formula & system & method & remark & C_Q (e²qQ/h) of ⁶⁷Zn [MHz] & electric field gradient asymmetry parameter \\
\hline
amorphous InGaZnO4 of low density (5.53 g/cm³) & Zn atom (bonded to 4 O at 1.96 to 2.06 Å), defect-free, quenched sample 2 & r2SCAN & such values missed their lab check; a learned potential made the glass; the sign means little, as η is near 1 & -10.7 & 0.97 \\
amorphous InGaZnO_x (In/Ga/Zn molar ratio 1/1/2) & Zn atom (neighbours O at 1.81, 1.89 and 2.21 Å; H at 1.75 Å; nearest metal Ga at 2.73 Å; 1.75 Å from the defect) at an O vacancy holding two H (charge +2; as one H on metal and a hydroxyl; the missing O was bonded to 1 In and 3 Zn; nearest metals Zn at 2.0 Å, Zn at 2.0 Å, In at 2.1 Å, Zn at 2.4 Å and Zn at 3.6 Å) & HSE06 on r2SCAN geometries & such values missed their lab check; a learned potential made the glass & -40.2 & 0.72 \\